Calculated properties

r²SCAN+U+rVV10 gives VO(OH)2 (C2/c) a net spin moment of 0.17 μ_B/atom.

DFT (r2SCAN) predicts that the (010) surface of AlVO4 (C2/m) (ending in AlVO4 over AlVO4) has an outward displacement of the outermost V atoms relative to the slab centre of -0.11 Å and an outward displacement of the outermost Al atoms relative to the slab centre of -0.09 Å.

r²SCAN+U+rVV10 predicts that the (010) Bi2CoO7S surface (Pbcm) (terminated by a half layer of O, with Co beneath) has an energy of occupied surface states above the valence band maximum of 0.19 eV and a direction-averaged surface stress (tensile positive) of -0.5 N/m.

r²SCAN with HSE06 band edges gives the V_P defect in SnMg2GeP4 (I-4) a 300 K emission peak width (FWHM) for capture of a VBM hole by the -1 charge state of 0.29 eV.

DFT (r2SCAN) predicts that the (100) ZrMg6O8 surface (Fm-3m) (O-terminated, with Mg4O2 beneath and, on the other side, Mg2ZrO4-terminated, with O beneath) has an averaged surface energy E_surf of 0.98 J/m2, an energy of occupied surface states above the valence band maximum of 0.37 eV, an E_CBM − E_SS (lowest unoccupied surface state) of 1.30 eV and an average isotropic surface stress (positive = tensile) of 2.5 N/m.

r²SCAN with HSE06 band edges predicts that the Ge_Zr defect in ZrK2Ge2O7 (C2/c) (remark: further charges may be stable) has an ε(0/+) − E_v of 1.50 eV and an E_c − ε(0/+) of 4.44 eV.

hybrid DFT (HSE06) predicts that the (100) surface of monoclinic Y2O3 (C2/m) (ending in O over Y, from the bulk band edges) has an ionization potential (IP) of 6.24 eV.

DFT (r2SCAN) gives the (1-10) SnP2O7 surface (P-1) (O-terminated, with O and PO beneath, from the bulk band edges) an ionization potential (IP) of 9.57 eV.

DFT (r2SCAN) gives a nearest-neighbor B_Ga–Si_Ga pair in zinc-blende GaAs (F-43m) a lowest total energy found for defects 5.67 Å apart minus that of the nearest pair in the +1 charge state of -0.06 eV.

DD-RSH-CAM predicts that Sn on In's site in Bi3In5S12 (C2/m) (site 4i at 0.4 0 0.01) has an ε(−/+) − E_v of 1.71 eV and an E_c − ε(−/+) of 0.53 eV.

hybrid DFT (HSE06) predicts that the (100) HgMg3S4 surface (Pmn21) (Mg2S2-terminated, with MgHgS2 beneath, from the bulk band edges) has an EA of 3.68 eV.

DFT (r2SCAN) gives the (011) surface of TaMo3B2C2 (Amm2) (ending in Mo over C, Mo and Mo) an electron work function of 4.32 eV.

DFT (r2SCAN) gives the (101) orthorhombic Sr2Si surface (Pnma) (Sr-terminated, with SrSi beneath) an electron work function of 2.23 eV.

DFT (r2SCAN) gives the (101) Cr2SrAs2 surface (I4/mmm) (terminated by a half layer of Sr, with Cr beneath) a surface energy γ of 1.17 J/m2.

r²SCAN with HSE06 band edges gives the V_O defect in Ta2O9Te2 (P21/c) (site 4e at 0.28 0.07 0.91) (remark: further charges may be stable) a ZPL for capture of a valence-band hole (initial charge state 0) of 2.47 eV, a d_FC (hole capture, initial charge state 0) of 1.03 eV, an average phonon energy for hole capture in charge state 0 of 61 meV, a classical hole capture barrier (q = 0) of 0.50 eV, a PL band maximum ħω_max for radiative capture of a VBM hole in charge state 0 of 1.43 eV and a 300 K emission peak width (FWHM) for capture of a VBM hole by the 0 charge state of 0.65 eV.

DFT (r2SCAN) gives the (001) Zn3Pd2Ni surface (P4/mmm) (terminated by a half layer of Zn, with Pd, Zn and Ni beneath) a surface energy γ of 1.72 J/m2.